When N_As-Vac_As in zincblende gallium(III) arsenide in F-43m (charge -1, atom: As with 4 Ga at 2.43 to 2.54 Å, 3.9 Å from the defect) is calculated with PBEsol ΔSCF on r²SCAN geometries (remark: such values missed their lab check; one k-point can split like atoms by about 0.3 eV), the core-level As 3d binding-energy shift (relative to the perfect crystal) is -0.41 eV.